PBEsol+D3(BJ) gives the (100) facet of tetragonal magnesium silver aluminum sulfide (Mg2AgAlS4) (I-42m) (14.2 Å film) an ionization potential (IP) of 6.04 eV. DFT-LDA gives a (10-10)-oriented film of magnesium zinc oxide (MgZn2O3) (about 10 Å thick ({211} on the underlying cubic axes), with Sn for the outermost Zn) an ionization potential (IP) of 5.59 eV. optPBE-vdW predicts that a (100)-oriented film of calcium magnesium antimonide (CaMgSb2) (about 9 Å thick ({100} on the underlying tetragonal axes)) has an ionization potential (IP) of 3.89 eV. r2SCAN meta-GGA gives rhombohedral GaAl4N2As3(11-20) (R3m) (3.7 Å film) (remark: doubtful: the cells may differ in a second way, such as a distortion that only some of them made, so their differences needn't come from the stated change) an ionization potential (IP) of 5.64 eV. HSE06+D3 gives a two-dimensional (2D) nanosheet of monoclinic ZrPtSSe3 (Pm) (1 layer) (remark: doubtful) an ionization potential (IP) of 5.90 eV. HSE06 hybrid DFT predicts that the (001) facet of monoclinic strontium phosphide (SrP2) (P21/c) (8.9 Å film) (remark: doubtful: the cells may differ in a second way, such as a distortion that only some of them made, so their differences needn't come from the stated change) has an ionization potential (IP) of 3.87 eV. MS0 predicts that a two-dimensional (2D) nanosheet of rhombohedral InSbO3 (R-3) (2 layers) has an ionization potential (IP) of 5.73 eV. BEEF-vdW gives tetragonal RaPo3(100) (P4/mbm) (12.3 Å film) an ionization potential (IP) of 4.81 eV. N12-SX gives the (001) surface of LaTaO4 (I41/a) (8.6 Å film) an ionization potential (IP) of 7.78 eV. DFT-LDA gives a two-dimensional (2D) nanosheet of monoclinic Ga6Se5S (Cm) (2 layers) (remark: doubtful) an ionization potential (IP) of 5.78 eV. DFT (PBEsol) gives the (11-20) facet of trigonal rubidium potassium cadmium arsenide (RbKCd2As2) (P-3m1) (4.5 Å film) an ionization potential (IP) of 2.60 eV. HSE06 hybrid DFT gives the (010) facet of monoclinic calcium hafnium lead oxide (Ca2HfPbO6) (P21/c) (11.6 Å film) an ionization potential (IP) of 7.15 eV. rVV10 predicts that a two-dimensional (2D) nanosheet of monoclinic PoHgSe2 (C2/m) (4 layers) has an ionization potential (IP) of 5.04 eV. r²SCAN+D3(BJ) predicts that a two-dimensional (2D) nanosheet of rhombohedral tin platinum sulfide (Sn3PtS8) (R-3m) (1 layer) has an ionization potential (IP) of 6.75 eV. r2SCAN meta-GGA gives a (001)-oriented film of iron(II) fluoride (FeF2) (about 10 Å thick, with Br for the outermost F) an ionization potential (IP) of 5.11 eV. LAK gives the (311) facet of silicon (Si) (9.8 Å film, hydrogen-capped) an ionization potential (IP) of 5.27 eV. HSE06 hybrid DFT predicts that monoclinic K2HOBr(010) (P21/m) (8.4 Å film) has an ionization potential (IP) of 6.08 eV. HSE06 hybrid DFT predicts that the (110) facet of orthorhombic titanium vanadium oxide (TiVO4) (Pmc21) (10.4 Å film) has an ionization potential (IP) of 7.02 eV. HSE06+D3 gives a two-dimensional (2D) nanosheet of rhombohedral platinum diselenide (PtSe2) (R-3m) (1 layer) an ionization potential (IP) of 6.06 eV. HSE06+D3 gives a two-dimensional (2D) nanosheet of monoclinic Pt3SeS5 (Cm) (1 layer) (remark: doubtful) an ionization potential (IP) of 6.65 eV. r²SCAN+D4 predicts that the (100) facet of orthorhombic cadmium zinc sulfide (CdZn2S3) (Imm2) (9.7 Å film) has an ionization potential (IP) of 6.23 eV. r²SCAN+D3(BJ) gives the (100) facet of tetragonal rubidium lithium zinc oxide (RbLiZnO2) (I-4m2) (3.5 Å film) an ionization potential (IP) of 4.10 eV. DFT (PBEsol) predicts that monoclinic Li4SeO5(001) (C2/c) (3.9 Å film) has an ionization potential (IP) of 5.37 eV. r2SCAN meta-GGA predicts that the (10-10) facet of hexagonal cesium auride oxide (Cs3AuO) (P63/mmc) (6.7 Å film) has an ionization potential (IP) of 2.90 eV. DFT (PBEsol) gives the (11-20) surface of B2NP (R3m) (7.3 Å film) an ionization potential (IP) of 5.17 eV. HISS predicts that the (010) surface of SrYCuS3 (P21/m) (7.7 Å film) has an ionization potential (IP) of 5.78 eV. r²SCAN+SOC predicts that orthorhombic GaAl2B2N5(010) (Imm2) (7.1 Å film) has an ionization potential (IP) of 4.20 eV. HSE06 hybrid DFT predicts that monoclinic LiMgCl2Br(010) (P21/m) (9.4 Å film) has an ionization potential (IP) of 7.81 eV. BLYP gives orthorhombic Cd2SeTe(010) (Pmn21) (8.9 Å film) an ionization potential (IP) of 5.17 eV. DFT (PBEsol) gives tetragonal Hg2SeTe(110) (I-42d) (6.7 Å film) an ionization potential (IP) of 5.09 eV. HSE12s gives half-Heusler ZrIrAs(110) (F-43m) (4.3 Å film) an ionization potential (IP) of 3.80 eV. r²SCAN+rVV10 gives a two-dimensional (2D) nanosheet of copper vanadium fluoride (CuV2F12) an ionization potential (IP) of 8.55 eV.